formula & space group & system & method & remark & density of states within about 0.4 eV of the Fermi level [states/eV per atom] \\
\hline
trigonal Ga$_5$Al$_3$N$_6$As$_2$ & P3m1 & neutral vacancy on the N sublattice (site 3 of 6), 48-atom cell & r2SCAN meta-GGA & - & 0.130 \\
monoclinic Ga$_2$NAs & Cm & neutral vacancy on the Ga sublattice (next to 2 N), 32-atom cell & SG4 & - & 0.148 \\
trigonal YAgAl & P31m & neutral Al self-interstitial, 54-atom cell & HSE06 hybrid DFT & - & 0.427 \\
tetragonal TiAg$_2$Al$_9$ & P4/mmm & neutral vacancy on the Al sublattice (site 1 of 4), 48-atom cell & DFT (PBEsol) & - & 0.403 \\
Bi2Te3-type diindium tritelluride & - & - & HISS & - & 0.203 \\
tetragonal Ti$_2$NbZn$_3$ & P4/mmm & - & DFT-LDA & - & 0.882 \\
monoclinic Hf$_2$WTiO$_8$ & C2 & neutral vacancy on the Hf sublattice, 36-atom cell & r2SCAN meta-GGA & doubtful: the average over energy may be far from the value at the Fermi level itself, and can even change the other way & 0.181 \\
orthorhombic Hf$_2$TiSnZn$_2$N$_2$ & Amm2 & - & optB86b-vdW & - & 0.547 \\